Calculated properties

Cs₃PbZn₂F₉ in P3̄m1
functional: DFT-r2SCAN
minimum Zn–F interatomic distance: 2.04 Å
minimum Pb–F interatomic distance: 2.44 Å
minimum Cs–F interatomic distance: 3.06 Å

Y₂NiC₄ in Ibam
functional: DFT-r2SCAN
d_NN(C–C): 1.34 Å
minimum Ni–C interatomic distance: 1.97 Å
minimum Y–C interatomic distance: 2.39 Å

Ba₂Sr₃Pd₂ in C2/m
functional: DFT-r2SCAN
minimum Sr–Pd interatomic distance: 3.12 Å
minimum Ba–Pd interatomic distance: 3.15 Å

Cu2Zn in Cmcm
functional: DFT-r2SCAN
minimum Cu–Zn interatomic distance: 2.54 Å

Sr2BiTe in Cmcm
functional: r2SCAN+rVV10
minimum Sr–Te interatomic distance: 3.28 Å
minimum Sr–Bi interatomic distance: 3.37 Å

Sr₆RhIr in Amm2
functional: r2SCAN+rVV10
minimum Sr–Ir interatomic distance: 2.99 Å
minimum Sr–Rh interatomic distance: 3.00 Å

NiRhCu₁₄ in Amm2
functional: DFT-r2SCAN
d_NN(Cu–Cu): 2.51 Å
minimum Ni–Cu interatomic distance: 2.51 Å
minimum Rh–Cu interatomic distance: 2.53 Å

Tl₃NiCl₆ in P2₁/c
functional: r2SCAN+U+rVV10
minimum Ni–Cl interatomic distance: 2.39 Å
minimum Tl–Cl interatomic distance: 2.77 Å

MgSnF₄ in C2/c
functional: DFT-r2SCAN
minimum Mg–F interatomic distance: 1.95 Å
minimum Sn–F interatomic distance: 2.41 Å

C₁₂H₇FO₃ in P1̄
functional: r2SCAN+rVV10
minimum C–H interatomic distance: 1.08 Å
minimum C–O interatomic distance: 1.21 Å
d_NN(C–C): 1.36 Å
minimum C–F interatomic distance: 1.36 Å

CH4N3Rb in Pnma
functional: r2SCAN+rVV10
minimum N–H interatomic distance: 1.02 Å
minimum C–N interatomic distance: 1.34 Å
minimum Rb–N interatomic distance: 3.01 Å

La3Zr in I4/mmm
functional: DFT-r2SCAN
d_NN(La–La): 3.55 Å
minimum La–Zr interatomic distance: 3.55 Å

Na2SrSn4 in C2/c
functional: DFT-r2SCAN
d_NN(Sn–Sn): 2.95 Å
minimum Na–Sn interatomic distance: 3.20 Å
minimum Sr–Sn interatomic distance: 3.57 Å

AcInIO₆ in P312
functional: DFT-r2SCAN
minimum I–O interatomic distance: 2.01 Å
minimum In–O interatomic distance: 2.17 Å
minimum Ac–O interatomic distance: 2.55 Å

LaPt₄Sn₂ in I4/mcm
functional: DFT-r2SCAN
minimum Pt–Sn interatomic distance: 2.67 Å
minimum La–Pt interatomic distance: 3.16 Å

TbFe₄Al₈ in I4/mmm
functional: DFT-r2SCAN
d_NN(Fe–Fe): 2.50 Å
minimum Fe–Al interatomic distance: 2.52 Å
minimum Tb–Al interatomic distance: 2.98 Å

Sc6SnAs3P2 in C2/m
functional: DFT-r2SCAN
minimum Sc–As interatomic distance: 2.64 Å
minimum Sc–P interatomic distance: 2.65 Å
minimum Sc–Sn interatomic distance: 2.86 Å

C16H13BrN2O3 in Cc
functional: r2SCAN+rVV10
minimum H–O interatomic distance: 0.97 Å
minimum H–N interatomic distance: 1.05 Å
minimum C–H interatomic distance: 1.08 Å
minimum C–O interatomic distance: 1.25 Å
minimum C–N interatomic distance: 1.29 Å
d_NN(C–C): 1.36 Å

CsGeSbTe3 in P21/m
functional: r2SCAN+rVV10
minimum Ge–Te interatomic distance: 2.68 Å
minimum Sb–Te interatomic distance: 2.97 Å
minimum Cs–Ge interatomic distance: 3.82 Å

Fr₂PuO₃ in Cmc2₁
functional: r2SCAN+U
minimum Pu–O interatomic distance: 2.04 Å
minimum Fr–O interatomic distance: 3.07 Å

EuSnTeO₆ in P312
functional: DFT-r2SCAN
minimum Te–O interatomic distance: 1.96 Å
minimum Sn–O interatomic distance: 2.07 Å
minimum Eu–O interatomic distance: 2.50 Å

Sc₃Ni₈Pd in R3m
functional: DFT-r2SCAN
d_NN(Ni–Ni): 2.37 Å
minimum Sc–Ni interatomic distance: 2.69 Å
minimum Ni–Pd interatomic distance: 2.75 Å

SrNiGa in C2/m
functional: DFT-r2SCAN
minimum Ni–Ga interatomic distance: 2.43 Å
minimum Sr–Ni interatomic distance: 3.08 Å

HgHfSe₂ in R3̄m
functional: r2SCAN+rVV10
minimum Hf–Se interatomic distance: 2.66 Å
minimum Hg–Se interatomic distance: 3.61 Å

CeEuF6 in Amm2
functional: DFT-r2SCAN
minimum Ce–F interatomic distance: 2.32 Å
minimum Eu–F interatomic distance: 2.38 Å

C₈H₅FeNO₂S in P2₁/m
functional: r2SCAN+rVV10
minimum H–C interatomic distance: 1.08 Å
minimum C–O interatomic distance: 1.14 Å
minimum N–C interatomic distance: 1.17 Å
minimum C–S interatomic distance: 1.62 Å
minimum Fe–C interatomic distance: 1.76 Å

CaSbS2F in P4/nmm
functional: r2SCAN+rVV10
minimum Ca–F interatomic distance: 2.34 Å
minimum Sb–S interatomic distance: 2.39 Å

MgVF₅ in C2/c
functional: r2SCAN+U
minimum V–F interatomic distance: 1.89 Å
minimum Mg–F interatomic distance: 1.92 Å

VRh₅Zn₂ in I4/mmm
functional: DFT-r2SCAN
minimum Rh–Zn interatomic distance: 2.62 Å
d_NN(Rh–Rh): 2.63 Å
minimum V–Rh interatomic distance: 2.63 Å

Hf2TiIn in P4/mmm
functional: DFT-r2SCAN
minimum Hf–Ti interatomic distance: 2.96 Å
minimum Hf–In interatomic distance: 3.05 Å

K3PO3S in P21/m
functional: DFT-r2SCAN
minimum P–O interatomic distance: 1.53 Å
minimum P–S interatomic distance: 2.10 Å
minimum K–O interatomic distance: 2.59 Å

Li₂Pd₃Ge in P3̄m1
functional: DFT-r2SCAN
minimum Li–Pd interatomic distance: 2.55 Å
minimum Pd–Ge interatomic distance: 2.56 Å